Simulation summary

We ran r²SCAN on a 2D sheet of MoReS7SeV2 (remark: doubtful) and found that its EA is 5.1 eV. When tetragonal Fe2IrPd in P4/mmm (+0.8% biaxial strain in the (001) plane) is calculated with GGA-PBE, the lattice parameter a is 2.774 angstrom, the c is 7.106 angstrom, the volumetric mass density is 12.46 g/cm^3, the ⟨dNN⟩ is 2.625 angstrom, the shortest center-to-vertex distance in the Pd coordination polyhedron is 2.691 angstrom and the maximum first-shell bond length around palladium is 2.774 angstrom. We ran GGA-PBEsol on trigonal ordered Cd0.8Hg0.2Se in P3m1 (P3m1 order with 10% unlike pairs) and found that its volume is 28 Å³/atom. When monoclinic FeNi2Pt in P2/m (+2.25% biaxial strain in the (010) plane) is calculated with EAM (force field), the volume is 12 Å³/atom. We ran DFT-LDA on rhombohedral CdMgO6Zn4 in R3 and found that its CBM effective mass is 0.17 m₀. We ran GGA-PBE on monoclinic AgHgPd2 in C2/m (+2% biaxial strain in the (010) plane) and found that its DOS at EF is 0.479 states/eV per atom, its average band velocity magnitude at EF is 6.199 10⁵ m/s, its E_strain is 7.487 meV atom⁻¹ and its mean in-plane stress σ∥ (positive = tensile) is 3.332 GPa. When monoclinic GeO6SiZr in P2 is calculated with GGA-PBE, the CBM effective mass is 0.84 m₀. We ran r²SCAN on L10 CuNi in P4/mmm and found that its average band velocity magnitude at EF is 3.143 10⁵ m/s. We ran GGA-PBEsol on tetragonal As3GaIn2 in I-4m2 (-1.2% biaxial strain in the (001) plane) and found that its lattice parameter a is 4.153 angstrom, its c is 18.11 angstrom, its volumetric mass density is 5.573 g/cm^3, its ⟨dNN⟩ is 2.545 angstrom, its shortest center-to-vertex distance in the Ga coordination polyhedron is 2.481 angstrom and its maximum first-shell bond length around gallium is 2.481 angstrom. We ran HSEsol on monoclinic CuLaSTe in P2_1/c (-0.75% biaxial strain in the (010) plane) and found that its theoretical smallest direct gap is 1.012 eV. When monoclinic Al8EuSc in C2/m is calculated with GGA-PBEsol, the density of electronic states g(E) within roughly 0.2 eV on either side of the Fermi level is 0.524 states/eV per atom, the spin polarization around the Fermi energy is 14.26 % and the maximum atom-resolved spin moment is 6.671 μB. When a 2D sheet of tantalum(IV) selenide is calculated with MACE-MPA-0 (machine-learned potential), the mean 2D Young's modulus is 66.36 N/m. We ran PBE+U on NbRuO4 in Cmmm and found that its theoretical band gap is 0.0 eV. When orthorhombic FeNa2O3 in Cmc2_1 (+0.5% biaxial strain in the (001) plane) is calculated with GGA-PBEsol, the lattice parameter a is 10.27 angstrom, the length of lattice vector b is 6.516 angstrom, the c is 5.035 angstrom, the volumetric mass density is 2.953 g/cm^3, the ⟨dNN⟩ is 1.933 angstrom and the shortest center-to-vertex distance in the Na coordination polyhedron is 2.309 angstrom. We ran WC on trigonal CCrTaW in P-3m1 and found that its density of electronic states g(E) within roughly 0.2 eV on either side of the Fermi level is 0.796 states/eV per atom. We ran GGA-PBEsol on hexagonal BN3Sc2 in P6_3mc and found that its theoretical smallest direct gap is 2.698 eV. We ran PET-OMat-S (machine-learned potential) on tetragonal Hf4N5Nb in I4/mmm and found that its elastic constant C44 is 89.97 GPa, its ν (Hill average) is 0.289, its vL (polycrystal) is 5.861 km s⁻¹, its polycrystalline transverse sound velocity is 3.195 km s⁻¹ and its Debye temperature ΘD from the average sound velocity is 469.4 K. When CuAu-ordered GaAlN2 in P-4m2 (+1.5% uniaxial strain along [001]) is calculated with HSE06@PBE, the theoretical smallest direct gap is 3.877 eV. When trigonal ordered In0.5Ga0.5Se in P3m1 (+1.5% biaxial strain in the (0001) plane, other dimensions held) is calculated with PBE+D3(BJ) (remark: doubtful: the gap is so narrow that the bands may be inverted), the CBM effective mass is 0.07 m₀. When trigonal AlCdSi2Sr in P3m1 is calculated with GGA-PBE, the volume is 24 Å³/atom. We ran PBE+D3(BJ) on trigonal ordered HfS1.5Se0.5 in P3m1 (+2.25% shear strain between [0001] and [11-20]) (remark: doubtful) and found that its CBM effective mass is 0.59 m₀. We ran GGA-PBEsol on monoclinic Ge8Mo3Ti in Pm (-3% uniaxial strain along [100], other dimensions held) and found that its theoretical band gap is 0.0 eV. We ran GGA-PBE on Ti2Ni3C4 in P63/mmc and found that its formation energy from the elements is 0.0 eV per atom. When trigonal ordered AlAs0.5Sb0.5 in P3m1 is calculated with revPBE, the Voigt–Reuss–Hill shear modulus is 32.15 GPa, the VRH Young's modulus is 80.41 GPa, the elastic constant C11 is 99.86 GPa, the elastic constant C12 is 34.08 GPa and the elastic constant C13 is 24.69 GPa. We ran PBE+D3(BJ) on trigonal ordered In0.25Ga0.75Se0.5S0.5 in P3m1 and found that its orientationally averaged effective hole mass (harmonic average) is 0.295 m₀, its Voigt–Reuss–Hill shear modulus is 18.64 GPa, its VRH Young's modulus is 46.79 GPa, its elastic constant C11 is 90.54 GPa and its elastic constant C12 is 25.67 GPa. We ran PET-OMAD-S+D3(BJ) (machine-learned potential) on rhombohedral ordered Hg0.6Zn0.4Se0.2Te0.8 in R3m (-1% biaxial strain in the (0001) plane) and found that its volume is 29 Å³/atom. When GeSiS2Se2 in C2 (C2 order with 50% unlike pairs) is calculated with PET-OMAD-S (machine-learned potential), the polycrystalline transverse sound velocity is 1.890 km s⁻¹ and the Debye temperature ΘD from the average sound velocity is 215.1 K. When BaPb2As2O8 in P1 (-1% biaxial strain in the (010) plane) is calculated with GLLB-SC, the orientationally averaged effective hole mass (harmonic average) is 1.833 m₀. We ran GGA-PBEsol on a 2D sheet of ordered MoS0.5Se1.5 (+3.2% uniaxial strain along a shortest lattice vector) and found that its in-plane strain perpendicular to the loading direction is -0.750 %. We ran GGA-PBEsol on orthorhombic ordered Hf0.25Zr0.5Ti0.25N in Cmme and found that its formation energy from the elements is -1.9 eV per atom. When CuAu-ordered Ga0.5Al0.5As is calculated with LAK, the orientationally averaged effective hole mass (harmonic average) is 0.210 m₀. When cubic CuPt7 in Fm-3m (+0.5% uniaxial strain along [110]) is calculated with GGA-PBEsol, the volumetric mass density is 20.23 g/cm^3, the ⟨dNN⟩ is 2.744 angstrom, the shortest center-to-vertex distance in the Pt coordination polyhedron is 2.744 angstrom, the maximum first-shell bond length around platinum is 2.760 angstrom and the average Poisson strain is -0.178 %. Experiment gives unstrained CuPt7 (kitagohaite, Ca7Ge type, Fm-3m) a density of 19.958 g/cm³ (calculated from X-ray cell).